DFT results

* non-crystalline In–Ga–Zn oxide with [In]:[Ga]:[Zn] = 1:2:1, In atom (neighbours O at 2.09, 2.14, 2.17, 2.18, 2.20 and 2.27 Å; nearest metal Zn at 3.03 Å; 4.89 Å from the defect) at an O vacancy (charge +1; the missing O was bonded to 1 In, 1 Ga and 1 Zn; nearest metals In at 1.9 Å, Zn at 2.0 Å, Ga at 2.7 Å, Zn at 3.4 Å and Ga at 3.5 Å): HSE06 on r2SCAN geometries (remark: not checked against measurements; a learned potential made the glass; it may ionize in a larger cell; this method's Ga and In couplings were 30 to 70% too small in two measured radicals; the isotropic part lacks core polarization; this form is never the stable one in HSE06) isotropic hyperfine constant A_iso of ¹¹⁵In 88.0 MHz, smallest-magnitude principal value of the ¹¹⁵In hyperfine tensor 86.0 MHz, principal hyperfine parameter A_ii of ¹¹⁵In (second largest in magnitude) 86.0 MHz, ¹¹⁵In hyperfine coupling tensor principal component (largest in magnitude) 93.0 MHz
* Al in Fm-3m, Y on Al's site: r²SCAN (remark: the same calculation in PBEsol missed its lab check) diagonal component of the isotropic elastic dipole tensor, P_11 = P_22 = P_33 (positive for lattice expansion) 10.2 eV
* interstitial oxygen just below the aluminum-terminated (001) surface of θ-phase CuAl2, 7 O* per cell, areal density 9.6 nm⁻², weakest-binding one moved to its minimum-energy site 2.15–5 Å under the surface, other O* staying adsorbed: rev-vdW-DF2 (remark: this method missed its lab check on pure metals; the layer reconstructs the surface, and other reconstructions may be lower; a whole plane shifted sideways, so it may depend on the slab's size) energy relative to the adsorbed state O* 0.40 eV
* Si + Rh system (two neutral atoms in free space), zero of energy at infinitely separated atoms, lowest electronic state obtained: scalar-relativistic MP2 (remark: not checked against measurements; far from CCSD(T), as second order isn't enough) V(r = 2 Å) -6.012 eV
* gas-phase reaction Ti(C5Me5)Et3 → Ti(C5Me5)HEt2 + C2H4: ωB97M(2)//PBE0-D3(BJ) (remark: not checked against measurements) ΔH‡_298K for a single step 132.1 kJ/mol
* a free-standing (010) film of 6 cation layers cut from monoclinic (P21/c) HfO2, at -3% biaxial strain, bare: r2SCAN+rVV10 (remark: not checked against measurements) cation-plane spacing d(1–2), numbered from the outermost plane, mean of top and bottom 2.452 angstrom, cation-plane spacing d(2–3), numbered from the outermost plane, mean of top and bottom 2.700 angstrom, cation-plane spacing d(3–4), numbered from the outermost plane, mean of top and bottom 2.631 angstrom
* transformation of NH3 plus Si(OH)(SiH3)3 into Si(OH)(NH2)(SiH3)2 plus SiH4 under aqueous conditions, undissociated solutes at 1 mol L⁻¹ in pure water, no explicit solvent molecules: PBE0-D3(BJ)/SMD//B3LYP-D4 (remark: checked against only a few measurements) Gibbs free energy change for the reaction at 25 °C -41.1 kJ/mol
* interstitial H in amorphous Ga-Zn oxide (Ga:Zn = 1:2), charge -1, as a hydroxyl whose O is bonded to Ga at 1.84 Å, Ga at 1.88 Å, with the next O 1.73 Å from H: r²SCAN (remark: a learned potential made the glass; this method's wavenumbers just missed their lab check) O-H stretching vibration wavenumber without anharmonic correction 3134 cm⁻¹, d_O-H 0.996 angstrom, Bader charge on H 0.66 e
* bare NiAl(110), O atom (bonded to C, and to 2 Al of the surface) of intact adsorbed acetone, coverage 1.08 per nm²: r2SCAN ΔSCF on r2SCAN+rVV10 geometries (remark: not checked against measurements) core-level O 1s binding-energy shift (relative to O bonded to C in gaseous acetone, after adding the adsorbate-free surface's work function) -1.78 eV, initial-state part of the O 1s shift (relative to O bonded to C in gaseous acetone, after adding the adsorbate-free surface's work function) 1.96 eV, final-state (screening) part of the O 1s shift (relative to O bonded to C in gaseous acetone, after adding the adsorbate-free surface's work function) -3.74 eV
* BF3 adsorbed on amorphous Si3N4 with 4.3 NH2 and 4.3 NH per nm², coverage 0.86 per nm², intact: ωB97M-V//r2SCAN+rVV10 (remark: not checked against measurements; one small patch, and a learned potential made the glass; the surface is metastable, as it has a lower form) adsorption energy E_ads (negative = exothermic) -1.62 eV
* ordered Hf0.5Zr0.5O2 in Pc, H-O pair (H_i–O_i), polar orthorhombic phase, Hf and Zr in alternate (001) planes, charge -3, atom: O with 3 Zr at 2.06 to 2.83 Å, 1 Hf at 2.08 Å and 5 O at 2.31 to 2.61 Å, part of the defect: HSE06 ΔSCF on r2SCAN geometries (remark: such values missed their lab check) O 1s core-level binding energy shift relative to the average over O sites in the perfect crystal -1.18 eV
* aqueous-phase hydrolysis of the Si-O linkage by H3O⁺ in the Si(OH)F2-OSi(OH)3 cluster representing SiO2, microsolvated by 3 extra waters, 1 mol/L etchant, associative route: LC-ωPBE-D3(BJ)/SMD//B3LYP-D4 (remark: this method missed its lab check; probably too high, as the hydronium must stay beside the bond) G_rel of the 3rd intermediate (adduct, T = 25 °C, zero at isolated reactants) 62.5 kJ/mol, free energy of the Si–O bond-breaking transition state TS4 relative to the isolated reactants at 25 °C 73.7 kJ/mol, product-complex free energy at 25 °C, referenced to the free reactants 47.2 kJ/mol